Computed values

We ran scalar-relativistic CCSD(T) on the isolated neutral Rb–Pb diatomic system (energies in the center-of-mass system, classical scattering by the repulsive branch of the lowest state identified) (remark: not checked against measurements) and found that its transport cross-section σtr at E = 100 eV is 5.78 Å², its transport cross-section σtr at E = 300 eV is 3.59 Å², its transport cross-section σtr at E = 1000 eV is 2.03 Å² and its transport cross-section σtr at E = 3000 eV is 1.10 Å².
We ran PBEsol (partly with r2SCAN force constants) + T-matrix and Boltzmann transport on interstitial Si in wurtzite GaN (P63mc) (charge +4, no free-carrier scattering, averaged over directions) (remark: the same calculation in r2SCAN missed its lab check on dopants that give free carriers; the defect's scattering is probably a little low) and found that its phonon thermal conductivity at room temperature and a defect density of 1 × 10¹⁷ cm⁻³ is 223 W m-1 K-1, its lattice thermal conductivity at room temperature for a defect concentration of 1 × 10¹⁸ cm⁻³ is 214 W m-1 K-1, its phononic thermal conductivity at room temperature with 1 × 10¹⁹ defects per cubic centimetre is 163 W m-1 K-1, its lattice thermal conductivity at room temperature for a defect concentration of 1 × 10²⁰ cm⁻³ is 78.5 W m-1 K-1 and its lattice thermal conductivity κL (300 K, 1e21 defects/cm³) is 31.7 W m-1 K-1.